Simulation summary

Crystal  Symmetry  System  Functional  Unrelaxed formation energy [eV]
La4ZnGa3  I4/mmm  neutral La vacancy, La-rich  r2SCAN  2.75